Simulation summary

Within Slack's formula on r2SCAN's elastic constants, CsRb(SCN)<sub>2</sub> [P1, no. 1] is found to have a lattice thermal conductivity at 300 K by Slack's formula of 0.3 W/(m K).